Calculated properties

Q: What does r2SCAN give for V2Fe3 (space group I4/mmm, #139)?
A: The spontaneous magnetization is 0.74 T and the spin polarization P at the Fermi energy is 15 %.